First-principles data

Q: What does PBE give for a (11-20)-oriented gamma-KNO3 surface (thickness t = 11.0 Å)?
A: The conduction band minimum below the vacuum level is 3.13 eV.